According to HSE06 on r2SCAN+rVV10 geometries, perovskite-type BaZrO3 (I4/mcm, stress-free) (remark: not checked against measurements) has a calculated band gap of 4.8 eV.
According to HSE06 on r2SCAN+rVV10 geometries, 1L-GeS in the SnS-type phase (biaxial strain: -2%, starting geometry for relaxation: polar) (remark: not checked against measurements) has a calculated band gap of 2.2 eV.
According to HSE06 on r2SCAN+rVV10 geometries, polar orthorhombic (Pca21) ZrO2 with Mg on 3.12% of the cation sites and compensating vacancies on 1.56% of the O sites (in-plane cell vectors of the polar phase's (001) plane scaled by 0% biaxial strain, own orientation of lowest energy, one special quasi-random Zr31MgO63 cell) (remark: not checked against measurements) has a calculated band gap (counting any defect levels) of 5.1 eV.
According to HSE06 on r2SCAN+rVV10 geometries, polar orthorhombic (Pca21) Hf0.5Zr0.5O2 with Zn on 6.25% of the cation sites and compensating vacancies on 3.12% of the O sites (stress-free, single Hf15Zr15Zn2O62 special quasirandom structure, lowest-barrier path found without constraints for polarization reversal in 32 formula units) has a calculated band gap (at the transition state) of 5.4 eV.
At the HSE06 on r2SCAN+rVV10 geometries level, layered hexagonal AlN with Hf donors on 12.5% of the cation sublattice and compensating metal-site vacancies on 4.17% of it, flat layers imposed (σ = 0, single SQS configuration, Al40Hf6N48) (remark: this method missed its lab check) shows a calculated band gap (counting any defect levels) of 3.7 eV.
According to HSE06 on r2SCAN+rVV10 geometries, wurtzite-structure AlN with 8.33% of its cation sites occupied by In (stress-free, single Al44In4N48 special quasirandom structure, lowest-barrier path found without constraints for polarization reversal in 48 formula units) has a calculated band gap (at the transition state) of 4.5 eV.
At the HSE06 level, P42/nmc-phase ZrO2 whose cation sites are 6.25% Fe and whose O sites are 1.56% vacant, the vacancies compensating the dopant (σ = 0, single SQS configuration, Zr30Fe2O63) (remark: not checked against measurements) shows a calculated band gap (counting any defect levels) of 4.0 eV.
According to DD-PBE0 on r2SCAN+rVV10 geometries, Ti-site-substituted SrTiO3 in the perovskite structure (1 Zr per 4 f.u.) ((111) film, -2% epitaxial strain, P1 structure) (remark: not checked against measurements; for one orientation of the dopants) has a calculated band gap of 3.7 eV.
At the HSE06 on r2SCAN+rVV10 geometries level, polar orthorhombic Hf0.5Zr0.5O2 (space group 29) with a cation-site Ti fraction of 6.25% ((001) film, +2% biaxial strain, one Hf15Zr15Ti2O64 SQS) (remark: not checked against measurements) shows a calculated band gap (counting any defect levels) of 4.7 eV.
At the r2SCAN+rVV10 level, polar orthorhombic (Pca21) HfO2 with Y on 6.25% of the cation sites and compensating vacancies on 1.56% of the O sites ((111) film, -1% biaxial strain, one Hf30Y2O63 SQS) (remark: not checked against measurements) shows a calculated band gap (counting any defect levels) of 3.8 eV.
According to HSE06 on r2SCAN+rVV10 geometries, monoclinic (P21/c) Hf0.5Zr0.5O2 with Ce on 6.25% of the cation sites (clamped to the polar phase's (111) plane at 0% biaxial strain, in its own lowest orientation, one quasi-random Hf15Zr15Ce2O64 cell) (remark: not checked against measurements; the monoclinic phase is strongly distorted) has a calculated band gap (counting any defect levels) of 4.1 eV.
According to HSE06, Pca2₁ ZrO2 with Ce on 12.5% of the cation sites, clustered on neighbouring sites (Zr28Ce4O64 supercell, zero stress) (remark: not checked against measurements) has a calculated band gap (counting any defect levels) of 4.0 eV.
According to r2SCAN+rVV10, wurtzite Zn0.67Mg0.33O with Sr on 8.33% of the cation sites (stress-free, one quasi-random Zn28Mg16Sr4O48 cell) (remark: the same calculation in HSE06 missed its lab check) has a calculated band gap (counting any defect levels) of 2.1 eV.
At the HSE06 on r2SCAN+rVV10 geometries level, ZrO2 (polar orthorhombic, No. 29) doped with Y and Ta on 12.5% and 12.5% of the cation sites respectively (stress-free, single Zr24Y4Ta4O64 special quasirandom structure, lowest-barrier path found without constraints for polarization reversal in 32 formula units) shows a calculated band gap (at the transition state) of 5.3 eV.
At the PBEsol level, t-phase ZrO2 (space group P42/nmc) with 3.12 cation% Ce (σ = 0, single SQS configuration, Zr31CeO64) (remark: not checked against measurements) shows a calculated band gap (counting any defect levels) of 2.5 eV.
According to HSE06 on r2SCAN+rVV10 geometries, non-polar orthorhombic HfO2 (space group Pbcn) co-doped with 6.25 cat.% Y and 6.25 cat.% Ta (σ = 0, single SQS configuration, Hf28Y2Ta2O64) (remark: not checked against measurements) has a calculated band gap (counting any defect levels) of 5.9 eV.